DFT results

| Crystal | Space group | Case | Theory | Result |
|---|---|---|---|---|
| SiAl7 | P4/mmm | - | PBEsol | D_calc 2.836 g/cc; mean nearest-neighbour (NN) spacing 2.799 Å; unit-cell parameter a 5.709 Å; lattice parameter c 3.897 Å; mean distance between the silicon site and the 12 closest atoms 2.813 Å |
| VReSTe3 | P3m1 | 4 GPa | PBE+D3(BJ) | cell volume per atom 19.7 Å3/atom |